compound	case	method	remark	result
Si-N bond scission by aqueous HF in Si(NH₂)F₂-NHSiH₃ (a model cluster for Si3N4)	3 additional explicit water molecules, 1 M etchant, associative mechanism	PBE0-D3(BJ)/SMD//B3LYP-D4	this method missed its lab check	Gibbs energy of the third intermediate relative to the separated reactants (adduct, 25 °C) -71.8 kJ/mol; Gibbs energy of the fourth transition state relative to the separated reactants (Si-N breaks, 25 °C) -42.4 kJ/mol; Gibbs energy of the product complex relative to the separated reactants (25 °C) -70.1 kJ/mol
aqueous cleavage of the Si-N bond of SiF2-NH in the ring SiF2NH(SiH2NH)2 (a cluster model of silicon nitride) by water	associative pathway in pure water, 3 extra explicit H2O	ωB97M-V/SMD//B3LYP-D4	this method missed its lab check	Gibbs energy of the third intermediate relative to the separated reactants (adduct, 25 °C) 3.8 kJ/mol; Gibbs energy of the fourth transition state relative to the separated reactants (Si-N breaks, 25 °C) 7.7 kJ/mol; Gibbs energy of the product complex relative to the separated reactants (25 °C) -41.7 kJ/mol
Ta–O bond cleavage in TaO(OH)₂-OTaO(OH)₂ (Ta₂O₅ cluster model) by HF₂⁻ and NH₄⁺ in aqueous solution	explicit solvation by 3 extra waters, 1 molar etchant in preassociated form, bond from metal to entering group formed first	PBE0-D3(BJ)/SMD//B3LYP-D4	this method missed its lab check; includes the metal's uptake of water; the metal may hold too few waters; forms with a further bridge, which can be much lower, were left out	Gibbs energy of the third intermediate relative to the separated reactants (with the bond whole and a new group other than water on the metal, 25 °C) -99.5 kJ/mol; Gibbs energy of the product complex relative to the separated reactants (25 °C) -68.7 kJ/mol
bond-cleaving attack of F⁻ in water on the Ge–N bond of Ge(OH)₃-NH₂ (a model cluster for an oxidized Ge nitride surface)	3 additional explicit water molecules, 1 M etchant, associative mechanism	ωB97M-V/C-PCM//B3LYP-D4	this method missed its lab check	Gibbs energy of the third intermediate relative to the separated reactants (adduct, 25 °C) 22.2 kJ/mol; Gibbs energy of the fourth transition state relative to the separated reactants (Ge-N breaks, 25 °C) 31.3 kJ/mol; Gibbs energy of the product complex relative to the separated reactants (25 °C) -21.8 kJ/mol
Si-N bond scission by aqueous H₃PO₄ in Si(NH₂)₂F-NHSiH₃ (a model cluster for Si3N4)	2 additional explicit water molecules, 1 M etchant, associative mechanism	PBE0-D3(BJ)/SMD//B3LYP-D4	this method missed its lab check	Gibbs energy of the third intermediate relative to the separated reactants (adduct, 25 °C) -63.1 kJ/mol; Gibbs energy of the fourth intermediate relative to the separated reactants (adduct, 25 °C) -64.5 kJ/mol; Gibbs energy of the fifth intermediate relative to the separated reactants (adduct, 25 °C) -89.7 kJ/mol; Gibbs energy of the sixth transition state relative to the separated reactants (Si-N breaks, 25 °C) -69.7 kJ/mol; Gibbs energy of the product complex relative to the separated reactants (25 °C) -90.3 kJ/mol
aqueous cleavage of the Si-O bond of SiF3-OH by OH⁻	3 additional explicit water molecules, 1 M etchant, associative mechanism	ωB97M-V/C-PCM//B3LYP-D4	this method missed its lab check	Gibbs energy of the third intermediate relative to the separated reactants (adduct, 25 °C) -46.1 kJ/mol; Gibbs energy of the fourth transition state relative to the separated reactants (Si-O breaks, 25 °C) -46.3 kJ/mol; Gibbs energy of the product complex relative to the separated reactants (25 °C) -83.1 kJ/mol
F⁻-induced Si–N bond scission in Si(NH₂)₂F-NHSiH₃ (a cluster representing silicon nitride) in water	2 additional explicit water molecules, 1 M etchant, associative mechanism	LC-ωPBE-D3(BJ)/SMD//B3LYP-D4	this method missed its lab check	Gibbs energy of the third intermediate relative to the separated reactants (adduct, 25 °C) 21.9 kJ/mol; Gibbs energy of the fourth intermediate relative to the separated reactants (adduct, 25 °C) 56.8 kJ/mol; Gibbs energy of the fifth transition state relative to the separated reactants (Si-N breaks and H transfer, 25 °C) 62.2 kJ/mol; Gibbs energy of the product complex relative to the separated reactants (25 °C) -14.6 kJ/mol
NH₃-mediated Si–O bond scission in the SiO₂ model cluster Si(OH)₂F-OSiH₃ in water	3 additional explicit water molecules, 1 M etchant, associative mechanism	LC-ωPBE-D3(BJ)/SMD//B3LYP-D4	this method missed its lab check	Gibbs energy of the third intermediate relative to the separated reactants (adduct, 25 °C) 78.0 kJ/mol; Gibbs energy of the fourth transition state relative to the separated reactants (Si-O breaks, 25 °C) 84.9 kJ/mol; Gibbs energy of the product complex relative to the separated reactants (25 °C) 27.4 kJ/mol
the aqueous cleavage of the Ti-O bond of Ti(OH)3-OTi(OH)3 (a cluster model of TiO2) by H2O2 (keeping its O-O bond)	3 further explicit waters, etchant at 1 mol/L, a path on which the metal first binds the new group	LC-ωPBE-D3(BJ)/SMD//B3LYP-D4	this method missed its lab check; includes the metal's uptake of water; the metal may hold too few waters; forms with a further bridge, which can be much lower, were left out	Gibbs energy of the third intermediate relative to the separated reactants (with the bond whole and a new group other than water on the metal, 25 °C) -23.7 kJ/mol; Gibbs energy of the fourth transition state relative to the separated reactants (H transfer, 25 °C) 15.9 kJ/mol; Gibbs energy of the fourth intermediate relative to the separated reactants (with the bond whole and a new group other than water on the metal, 25 °C) -15.0 kJ/mol; Gibbs energy of the fifth transition state relative to the separated reactants (Ti-O breaks, 25 °C) 21.6 kJ/mol; Gibbs energy of the product complex relative to the separated reactants (25 °C) -1.6 kJ/mol
the aqueous cleavage of the Ge-N bond of Ge(OH)3-NHGeH3 (a cluster model of germanium oxynitride) by OH⁻	3 further explicit waters, etchant at 1 mol/L, associative path	PBE0-D3(BJ)/SMD//B3LYP-D4	this method missed its lab check	Gibbs energy of the third intermediate relative to the separated reactants (adduct, 25 °C) 10.8 kJ/mol; Gibbs energy of the fourth transition state relative to the separated reactants (Ge-N breaks, 25 °C) 16.0 kJ/mol; Gibbs energy of the product complex relative to the separated reactants (25 °C) -17.8 kJ/mol
hydrolytic cleavage of the silicon–oxygen bond of the SiO₂ model compound SiF₃-OSi(OSiH₃)₃ by H2O in an aqueous medium	associative pathway in pure water, 3 extra explicit H2O	ωB97M-V/SMD//B3LYP-D4	this method missed its lab check	Gibbs energy of the third intermediate relative to the separated reactants (adduct, 25 °C) 16.0 kJ/mol; Gibbs energy of the fourth transition state relative to the separated reactants (Si-O breaks, 25 °C) 28.6 kJ/mol; Gibbs energy of the product complex relative to the separated reactants (25 °C) 25.2 kJ/mol
reaction of the HF₂⁻ anion with GeF₃–SnH₃ (model compound for GeSn) that cleaves the Ge–Sn linkage in water	3 additional explicit water molecules, 1 M etchant, associative mechanism	ωB97M-V/SMD//B3LYP-D4	this method missed its lab check	Gibbs energy of the third intermediate relative to the separated reactants (with the bond broken and a new group on the center, 25 °C) 107.6 kJ/mol; Gibbs energy of the fourth transition state relative to the separated reactants (H transfer, 25 °C) 115.2 kJ/mol; Gibbs energy of the product complex relative to the separated reactants (25 °C) -28.0 kJ/mol
Si–O bond cleavage in the silicon oxynitride cluster model Si(NH₂)₃-OSiH₃ by HF in aqueous solution	3 additional explicit water molecules, 1 M etchant, associative mechanism	ωB97M-V/C-PCM//B3LYP-D4	this method missed its lab check	Gibbs energy of the third intermediate relative to the separated reactants (adduct, 25 °C) -56.6 kJ/mol; Gibbs energy of the fourth transition state relative to the separated reactants (Si-O breaks, 25 °C) 13.3 kJ/mol; Gibbs energy of the product complex relative to the separated reactants (25 °C) -52.1 kJ/mol
aqueous reaction Si(NH₂)₃-NHSiH₃ + HF + H₃O⁺ (Si–N cleavage, silicon nitride cluster model)	extra explicit H2O: 3, etchant: 1 mol/L, preassociated, mechanism: associative	LC-ωPBE-D3(BJ)/SMD//B3LYP-D4	this method missed its lab check	Gibbs energy of the third intermediate relative to the separated reactants (adduct, 25 °C) -161.9 kJ/mol; Gibbs energy of the fourth intermediate relative to the separated reactants (adduct, 25 °C) -118.9 kJ/mol; Gibbs energy of the fifth transition state relative to the separated reactants (H transfer, 25 °C) -114.3 kJ/mol; Gibbs energy of the fifth intermediate relative to the separated reactants (adduct, 25 °C) -122.9 kJ/mol; Gibbs energy of the sixth transition state relative to the separated reactants (Si-N breaks, 25 °C) -101.3 kJ/mol; Gibbs energy of the product complex relative to the separated reactants (25 °C) -197.7 kJ/mol
the aqueous cleavage of the Si-N bond of Si(NH2)3-N(SiH3)2 (a cluster model of silicon nitride) by acid hydrolysis with H3O⁺	3 further explicit waters, etchant at 1 mol/L, associative path	ωB97M-V/SMD//B3LYP-D4	this method missed its lab check	Gibbs energy of the third intermediate relative to the separated reactants (adduct, 25 °C) -96.1 kJ/mol; Gibbs energy of the fourth intermediate relative to the separated reactants (adduct, 25 °C) -20.4 kJ/mol; Gibbs energy of the fifth transition state relative to the separated reactants (H transfer, 25 °C) -15.9 kJ/mol; Gibbs energy of the fifth intermediate relative to the separated reactants (adduct, 25 °C) -32.3 kJ/mol; Gibbs energy of the sixth transition state relative to the separated reactants (Si-N breaks, 25 °C) -27.4 kJ/mol; Gibbs energy of the product complex relative to the separated reactants (25 °C) -103.6 kJ/mol
Si–O bond cleavage in the silicon oxynitride cluster model Si(OSiH₃)₂(NH₂)-OSiH₃ by H₃PO₄ in aqueous solution	3 additional explicit water molecules, 1 M etchant, associative mechanism	LC-ωPBE-D3(BJ)/SMD//B3LYP-D4	this method missed its lab check	Gibbs energy of the third intermediate relative to the separated reactants (adduct, 25 °C) 12.9 kJ/mol; Gibbs energy of the fourth intermediate relative to the separated reactants (adduct, 25 °C) 12.4 kJ/mol; Gibbs energy of the fourth transition state relative to the separated reactants (Si-O breaks, 25 °C) 29.1 kJ/mol; Gibbs energy of the product complex relative to the separated reactants (25 °C) -11.2 kJ/mol